Calculated properties

crystal, symmetry, system, functional, result
Ni₂MgO₄, "I4₁/amd, tetragonal", -, DFT (r2SCAN), shear modulus 63 GPa; tensile modulus 170 GPa
CuDyOSe, "P4/nmm, tetragonal", (001) facet, DFT (r2SCAN), surface energy σ 0.74 J m-2
calcium monofluoride, "P4/nmm, tetragonal", -, r2SCAN+rVV10, theoretical density 2.30 g/cc; decomposition energy (negative if stable) 45 meV per atom; cohesive energy (E_coh) 4.72 eV/atom; total DOS at the Fermi energy 0.27 per eV per atom
Cd4Zn11CrSe16, I222, (001) surface, DFT (r2SCAN), surface energy σ 0.53 J m-2